Calculated properties

Compound, Case, Method, Remark, Ionisation potential referenced to the higher of the two faces' vacuum levels [eV], IP (surface with the lower vacuum level) [eV], Higher-vacuum-level-side electron affinity [eV], Electron affinity Eea of the termination with the lower vacuum energy [eV], Calculated VBM–CBM gap (counting any surface states) [eV]
"substrate-free Hf0.5Zr0.5O2 film 5 cation layers thick, cut parallel to the (111) plane of the monoclinic P21/c crystal", "alternating Hf and Zr planes, 3 HCl adsorbed per 49 Å² cell on each surface", r2SCAN+rVV10, not checked against measurements; sensitive to the arrangement of H; the k-mesh can miss a band edge, 8.04, 7.18, 4.64, 3.79, 3.39